Calculated properties

AlF3 [No. 221] (-3% (001) biaxial strain, out-of-plane dimension fixed) was studied in vdW-DF-cx, where its calculated smallest direct gap equals 8.767 eV. As measured, unstrained AlF3 (R-3c) has a band gap of 11.0 eV (approximate value). PbHfBa2O6 [No. 123] was studied in HSEsol, where its calculated smallest direct gap equals 2.623 eV. Within HSE06, ZrPbO3 [No. 221] (using the PbTiO3 cell parameters) is found to have a calculated smallest direct gap of 3.430 eV. Ti2ScAuO6 [No. 25] was studied in PBEsol, where its calculated smallest direct gap equals 1.891 eV.